BaMg2Ag2Ga2 (space group R-3m) / PET-OMat-S (machine-learned potential) / C$_{44}$: 21.82 GPa / Poisson's ratio ν$_{H}$ in the Hill approximation: 0.308 / polycrystalline longitudinal sound velocity: 3.555 km/s / S-wave velocity of the polycrystalline material: 1.872 km/s / Θ$_{D}$ (elastic): 216.7 K
Au2AgIn (space group I-4m2) / PET-OMAD-S (machine-learned potential) / C$_{44}$: 20.87 GPa / Poisson's ratio ν$_{H}$ in the Hill approximation: 0.413 / polycrystalline longitudinal sound velocity: 3.135 km/s / S-wave velocity of the polycrystalline material: 1.206 km/s / Θ$_{D}$ (elastic): 155.8 K
Ba5Zn4Ga (space group P4/mmm) / MACE-MPA-0 (machine-learned potential) / C$_{44}$: 18.98 GPa / Poisson's ratio ν$_{H}$ in the Hill approximation: 0.228 / polycrystalline longitudinal sound velocity: 3.204 km/s / S-wave velocity of the polycrystalline material: 1.901 km/s / Θ$_{D}$ (elastic): 192.4 K
TiNiAg (space group I4mm) / MACE-MPA-0 (machine-learned potential) / C$_{44}$: 63.23 GPa / Poisson's ratio ν$_{H}$ in the Hill approximation: 0.332
Ta4WRu (space group P4/mmm) / PET-OMat-S (machine-learned potential) / C$_{44}$: 85.80 GPa / Poisson's ratio ν$_{H}$ in the Hill approximation: 0.331 / polycrystalline longitudinal sound velocity: 4.522 km/s / S-wave velocity of the polycrystalline material: 2.271 km/s / Θ$_{D}$ (elastic): 294.5 K
Cu$_{4}$NiPt$_{5}$ (space group P4/mmm, no. 123) / EAM (force field) / C$_{44}$: 83.03 GPa / Poisson's ratio ν$_{H}$ in the Hill approximation: 0.376 / polycrystalline longitudinal sound velocity: 4.007 km/s / S-wave velocity of the polycrystalline material: 1.784 km/s / Θ$_{D}$ (elastic): 256.6 K
AuLaAsH (space group P3m1, no. 156) / PET-OMat-S+D3(BJ) (machine-learned potential) / C$_{44}$: 54.62 GPa / Poisson's ratio ν$_{H}$ in the Hill approximation: 0.286 / polycrystalline longitudinal sound velocity: 3.907 km/s / S-wave velocity of the polycrystalline material: 2.140 km/s / Θ$_{D}$ (elastic): 270.2 K
PdCo$_{3}$Fe$_{4}$ (space group I4$_{1}$/amd, no. 141) / PBEsol / C$_{44}$: 124.0 GPa / largest local spin magnetic moment μ$_{spin}$: 2.795 Bohr magnetons
NbCoSi (space group P-62m) / MACE-MPA-0 (machine-learned potential) / C$_{44}$: 171.5 GPa / frequency of the highest optical mode at Γ in the computed cell: 412.0 cm^-1 / Poisson's ratio ν$_{H}$ in the Hill approximation: 0.291 / polycrystalline longitudinal sound velocity: 6.992 km/s / S-wave velocity of the polycrystalline material: 3.795 km/s / Θ$_{D}$ (elastic): 530.3 K
WVTi (space group P4/nmm, no. 129) / PET-OMAD-S (machine-learned potential) / C$_{44}$: 20.53 GPa / Poisson's ratio ν$_{H}$ in the Hill approximation: 0.413 / polycrystalline longitudinal sound velocity: 4.321 km/s / S-wave velocity of the polycrystalline material: 1.664 km/s / Θ$_{D}$ (elastic): 228.1 K
Sn$_{4}$Pt$_{2}$Ir (space group R$\bar{3}$m, no. 166) / PET-OMat-S (machine-learned potential) / C$_{44}$: 44.44 GPa / Poisson's ratio ν$_{H}$ in the Hill approximation: 0.355 / polycrystalline longitudinal sound velocity: 3.737 km/s / S-wave velocity of the polycrystalline material: 1.774 km/s / Θ$_{D}$ (elastic): 213.2 K
PdCo$_{5}$Fe (space group R3m, no. 160) / EAM (force field) / C$_{44}$: 50.47 GPa / Poisson's ratio ν$_{H}$ in the Hill approximation: 0.353 / polycrystalline longitudinal sound velocity: 5.129 km/s / S-wave velocity of the polycrystalline material: 2.443 km/s / Θ$_{D}$ (elastic): 358.7 K
SrCaO2 (space group I41/amd) / PBEsol / C$_{44}$: 62.94 GPa / Poisson's ratio ν$_{H}$ in the Hill approximation: 0.232 / polycrystalline longitudinal sound velocity: 6.675 km/s / S-wave velocity of the polycrystalline material: 3.942 km/s / Θ$_{D}$ (elastic): 523.7 K
Ga$_{3}$NiCo$_{2}$ (space group P$\bar{3}$m1, no. 164) / r2SCAN (remark: doubtful) / C$_{44}$: 72.00 GPa / Poisson's ratio ν$_{H}$ in the Hill approximation: 0.298 / polycrystalline longitudinal sound velocity: 5.627 km/s / S-wave velocity of the polycrystalline material: 3.016 km/s / Θ$_{D}$ (elastic): 440.0 K
Zn$_{2}$Ag$_{2}$Ca (space group I4/mmm, no. 139) / PET-MAD-S 1.6 (machine-learned potential) / C$_{44}$: 24.64 GPa / Poisson's ratio ν$_{H}$ in the Hill approximation: 0.395 / polycrystalline longitudinal sound velocity: 3.415 km/s / S-wave velocity of the polycrystalline material: 1.423 km/s / Θ$_{D}$ (elastic): 176.6 K
Hf2Ta3Nb2C7 (space group I4mm) / MACE-MPA-0 (machine-learned potential) / C$_{44}$: 185.3 GPa / Poisson's ratio ν$_{H}$ in the Hill approximation: 0.235
BiCoTlCl$_{6}$ (space group P312, no. 149) / PET-OMat-S (machine-learned potential) / C$_{44}$: 5.68 GPa / Poisson's ratio ν$_{H}$ in the Hill approximation: 0.334 / polycrystalline longitudinal sound velocity: 2.466 km/s / S-wave velocity of the polycrystalline material: 1.231 km/s / Θ$_{D}$ (elastic): 130.2 K
ScTlGeBr6 (space group P312) / SevenNet-l3i5 (machine-learned potential) / C$_{44}$: 4.90 GPa / Poisson's ratio ν$_{H}$ in the Hill approximation: 0.339 / polycrystalline longitudinal sound velocity: 2.162 km/s / S-wave velocity of the polycrystalline material: 1.066 km/s / Θ$_{D}$ (elastic): 107.5 K
Sn$_{2}$AlNaO$_{6}$ (space group R3, no. 146) / SevenNet-0 (machine-learned potential) / C$_{44}$: 71.39 GPa / frequency of the highest optical mode at Γ in the computed cell: 681.9 cm^-1 / Poisson's ratio ν$_{H}$ in the Hill approximation: 0.287 / polycrystalline longitudinal sound velocity: 6.581 km/s / S-wave velocity of the polycrystalline material: 3.599 km/s / Θ$_{D}$ (elastic): 527.1 K
AlAg$_{4}$Au$_{5}$ (space group P4/mmm, no. 123) / PET-MAD-S 1.6 (machine-learned potential) / C$_{44}$: 41.14 GPa / Poisson's ratio ν$_{H}$ in the Hill approximation: 0.390 / polycrystalline longitudinal sound velocity: 3.155 km/s / S-wave velocity of the polycrystalline material: 1.341 km/s / Θ$_{D}$ (elastic): 174.7 K
SnMg$_{2}$SiP$_{4}$ (space group I$\bar{4}$, no. 82) / MACE-MPA-0 (machine-learned potential) / C$_{44}$: 38.98 GPa / Poisson's ratio ν$_{H}$ in the Hill approximation: 0.335 / polycrystalline longitudinal sound velocity: 6.357 km/s / S-wave velocity of the polycrystalline material: 3.165 km/s / Θ$_{D}$ (elastic): 370.9 K
Sn$_{6}$Pd$_{4}$La (space group I$\bar{4}$2m, no. 121) / MACE-MPA-0 (machine-learned potential) / C$_{44}$: 16.82 GPa / Poisson's ratio ν$_{H}$ in the Hill approximation: 0.381 / polycrystalline longitudinal sound velocity: 3.418 km/s / S-wave velocity of the polycrystalline material: 1.501 km/s / Θ$_{D}$ (elastic): 176.3 K
BaMgAu2Zn2 (space group P-3m1) / PET-OMAD-S (machine-learned potential) / C$_{44}$: 17.79 GPa / Poisson's ratio ν$_{H}$ in the Hill approximation: 0.329 / polycrystalline longitudinal sound velocity: 3.218 km/s / S-wave velocity of the polycrystalline material: 1.623 km/s / Θ$_{D}$ (elastic): 193.8 K
CoRhCaP$_{2}$ (space group I$\bar{4}$m2, no. 119) / PET-OMat-S (machine-learned potential) / C$_{44}$: 77.45 GPa / Poisson's ratio ν$_{H}$ in the Hill approximation: 0.259 / polycrystalline longitudinal sound velocity: 5.837 km/s / S-wave velocity of the polycrystalline material: 3.329 km/s / Θ$_{D}$ (elastic): 445.9 K